First-principles data

Ti at one Si site 5.1 Å deep in the Si-terminated C49-TiSi₂(021) slab, axes a < c < b by rev-vdW-DF2 (remark: the real surface would probably be partly covered by its own adatoms) -> Ti height above the topmost atoms of the clean surface -5.02 Å, deviation of the titanium atom from the regular lattice position 0.07 Å, Ti–Si NN distance 2.56 Å, r(Ti–Ti) to the nearest neighbouring Ti atom 2.70 Å, net charge on titanium (Bader partitioning) 0.97 e, maximum host-atom displacement 0.20 Å